First-principles data

| compound | symmetry | system | method | remark | smallest-magnitude principal value of the ¹⁷⁷Hf hyperfine tensor [MHz] | ¹⁷⁷Hf principal hyperfine coupling constant (middle by magnitude) [MHz] | ¹⁷⁷Hf principal hyperfine coupling constant (largest in magnitude) [MHz] |
|---|---|---|---|---|---|---|---|
| HfO2 | Pca21 | N-N pair (N(O)–N(O)), charge +1, spin 1/2, on the O site with 3 Hf at a mean 2.10 Å and the O site with 3 Hf at a mean 2.10 Å, about C1 symmetry, nucleus: Hf with 5 O at 2.03 to 2.19 Å and 2 N at 2.05 to 2.19 Å, 2.05 Å from the atom with the most spin | HSE06 | the electron may be partly the host's own; the isotropic part lacks core polarization | -11.0 | -15.0 | -15.6 |
| ordered Hf0.5Zr0.5O2 | Pc | La-Sr pair (La(Zr)–Sr(Hf)), polar orthorhombic phase, Hf and Zr in alternate (001) planes, charge 0, spin 1/2, about C1 symmetry, nucleus: Hf with 7 O at 2.06 to 2.23 Å, 3.19 Å from the atom with the most spin | HSE06 | the defect's images may have set the spin's place; the isotropic part lacks core polarization | -9.18 | -9.58 | -10.6 |
| alpha-Al2O3 | R-3c | Hf-O pair (Hf(Al)–O(i)), charge +2, spin 1/2, about C1 symmetry, nucleus: Hf with 7 O at 1.98 to 2.45 Å, part of the defect, 2.45 Å from the atom with the most spin | HSE06 | the isotropic part lacks core polarization | -3.17 | -3.41 | -4.17 |
| α-quartz SiO2 | P3221 | C-Hf pair (C(Si)–Hf(Si)), charge +1, spin 1/2, about C1 symmetry, nucleus: Hf with 4 O at 1.89 to 2.04 Å, part of the defect, 2.94 Å from the atom with the most spin | HSE06 | the isotropic part lacks core polarization | -0.89 | -0.95 | -1.20 |